First-principles data

Calculations on Ca$_{8}$Pd$_{2}$Au$_{3}$ [Cmmm, no. 65] with r2SCAN yield an ε$_{2}$ at 0.5 eV excluding the intraband (Drude) term of 72, an ε$_{2}$ at 0.75 eV excluding the intraband (Drude) term of 53, an ε$_{2}$ at 1 eV excluding the intraband (Drude) term of 36, an ε$_{2}$ at 1.25 eV excluding the intraband (Drude) term of 31, an ε$_{2}$ at 1.5 eV excluding the intraband (Drude) term of 21 and an ε$_{2}$ at 2 eV excluding the intraband (Drude) term of 7.3. With r2SCAN, we obtain for La$_{3}$RhIn$_{3}$Si$_{2}$ [P$\bar{6}$2m, no. 189] an ε$_{2}$ at 3 eV excluding the intraband (Drude) term of 20 and an ε$_{2}$ at 5 eV excluding the intraband (Drude) term of 7.0. With r2SCAN, we obtain for MnCuZnGa [F$\bar{4}$3m, no. 216] an ε$_{2}$ at 3 eV excluding the intraband (Drude) term of 11 and an ε$_{2}$ at 5 eV excluding the intraband (Drude) term of 9.5. Calculations on MnPd$_{8}$Cu$_{2}$ [C2/m, no. 12] with r2SCAN yield a per-atom electron population of the occupied Mn(3d) states of 5.4, an E$_{F}$-referenced center of mass of the occupied Mn 3d partial DOS of -2.87 eV, a per-atom electron population of the occupied Pd(4d) states of 9.4, an E$_{F}$-referenced center of mass of the occupied Pd 4d partial DOS of -2.58 eV, a per-atom electron population of the occupied Cu(3d) states of 9.8 and an E$_{F}$-referenced center of mass of the occupied Cu 3d partial DOS of -2.02 eV. With r2SCAN, we obtain for LaY$_{4}$Rh$_{5}$ [P4/mmm, no. 123] an optical absorption per unit volume of a small spherical particle in water between 400 and 700 nm of 21 μm²/μm³ and an optical absorption per unit volume of a small spherical particle in water between 700 and 1350 nm of 6.2 μm²/μm³. With r2SCAN+rVV10, we obtain for Ba$_{3}$Ru$_{2}$O$_{7}$ [Cmmm, no. 65] an average Bader volume of Ba of 22.0 Å³, an average Bader volume of Ru of 10.3 Å³ and an average Bader volume of O of 12.2 Å³. With r2SCAN, we obtain for YCoGa [C2/m, no. 12] an EFG tensor eigenvalue V$_{zz}$ for Ga of 7.76 ×10²¹ V/m², an EFG asymmetry (Ga) of 0.77, a Ga NQCC (absolute value) of 32.1 MHz and a frequency of the uppermost Ga NQR line of 17.5 MHz. Calculations on body-centered cubic radium with r2SCAN yield a 450 nm reflectance of 60 %, a 550 nm reflectance of 67 %, a 633 nm reflectance of 56 % and a 650 nm reflectance of 56 %. With r2SCAN, we obtain for Fe$_{5}$NiIr$_{4}$ [P4/mmm, no. 123] a shortest Fe–Ni bond length of 2.48 Å and a shortest Fe–Ir bond length of 2.57 Å. Calculations on Li$_{3}$Co$_{4}$O$_{8}$ [R$\bar{3}$m, no. 166] with r2SCAN+U yield a maximum local spin magnetic moment μ$_{spin}$ within a sphere of 1.00 μ_B. With r2SCAN, we obtain for Tl$_{2}$CrV$_{2}$Se$_{6}$ [C2/m, no. 12] an average volume per atom of 24.4 Å^3/atom. With r2SCAN+U, we obtain for Mn$_{2}$TiSnO$_{6}$ [R3, no. 146] an elastic shear modulus of 84.8 GPa, an E-modulus of 221 GPa, a Poisson's ratio of 0.30, a density of 5.50 g cm⁻³, an incompressibility K of 183 GPa and an elastic anisotropy (universal index) of 0.07.